Computed values

compound; functional; remark; shortest bond from adsorbate Al to surface Al [Å]; shortest bond from adsorbate I to surface Al [Å]; Al-F bond length within the adsorbate [Å]; Al-I bond length within the adsorbate [Å]
adsorbed AlFI on Al-terminated NiAl(100); rev-vdW-DF2; some starts fell apart, so it may be short-lived; 2.59; 2.71; 1.67; 2.83